| Formula | Symmetry | Case | Functional | Result |
|---|---|---|---|---|
| In4GaAs5 | Imm2 | - | PBEsol | lowest ω_opt(Γ) (< 0 if imaginary) 44.47 cm⁻¹; κl,avg (300 K) 13.42 W/(m·K); average lattice thermal conductivity of the isotopically pure crystal at room temperature 13.45 W/(m·K) |
| ordered Sn0.5Si0.5O2 | C2221 | - | r²SCAN50+SOC | theoretical bandgap energy 8.39 eV |
| ordered PbGe0.25Sn0.75 | Amm2 | biaxial ε∥ = -0.8%, (010) plane | r2SCAN | average volume per atom 36.5 Å³/atom |
| ordered Lu2Si0.5Ge1.5O7 | R-3m | - | WC | CBM effective mass 0.33 m_e |
| titanium copper antimonide TiCu2Sb | P4/mmm | - | BLYP | average volume per atom 16.7 Å³/atom |
| Na6H4IBr | C2/m | - | PBEsol | bulk modulus K 19 GPa |
| Zr3S3Se2Te | Cm | biaxially strained by +1.5% in the (001) plane, cell otherwise fixed | OFR2 | theoretical bandgap energy 0.31 eV |
| ordered Zr0.5Ti0.5Se2 | P2/m | - | LDA (VWN) | density of states within about 0.2 eV of the Fermi energy 0.239 states/eV per atom |
| V5Pt intermetallic | Cmmm | - | MACE-MPA-0 (machine-learned potential) | average volume per atom 13.6 Å³/atom |
| CdSnSb2 | I-42d | -1.2% biaxial strain in the (100) plane | PBEsol | lowest ω_opt(Γ) (< 0 if imaginary) 28.65 cm⁻¹ |
| PtAg | Pm-3m | - | AM05 | theoretical bandgap energy 0.00 eV |
| iodine chloride | P21/c | - | r²SCAN+D3(BJ) | lowest ω_opt(Γ) (< 0 if imaginary) 24.93 cm⁻¹ |